OFR2 predicts that Ni2Cu4SiGeO10 [Cm, no. 8] has a magnetic moment per atom of 0.34 Bohr magnetons per atom.
r²SCAN predicts that MgBaS2 [Pmmn, no. 59] has a volume of 25.4 Å^3/atom.
r²SCAN gives Sn5SSe3Te [I4mm, no. 107] a density ρ of 5.796 g/cc, a mean nearest-neighbour distance of 2.816 Å, a lattice parameter a of 4.290 Å, a lattice parameter c of 30.83 Å and an average distance from the Sn site to its 6 nearest neighbors of 3.060 Å.
WC gives Sc2FeCo3 [R-3m] (+0.8% biaxial strain in the (0001) plane) a calculated band gap of 0.00 eV.
r²SCAN+rVV10 gives lead(IV) sulfide (PbS2) [P2_1/c, no. 14] an average distance from the Pb site to its 4 nearest neighbors of 2.892 Å.
r²SCAN predicts that La4NiPt3Sn2 [Cm] (+1% biaxial strain in the (010) plane) has a volume of 24.9 Å^3/atom.
HSE06 gives Ni3Al [Cmmm] an E_form of -0.30 eV per atom. In experiments on Ni3Al (Cu3Au type, Pm-3m), the formation enthalpy is -37.6 kcal/mol, or -0.408 eV/atom.
HSE06+D3(BJ) predicts that CH3F [P2_1/c, no. 14] (under 4 GPa pressure) (remark: doubtful: the cells may differ in a second way, such as a distortion that only some of them made, so their differences needn't come from the stated change) has a calculated band gap of 8.85 eV.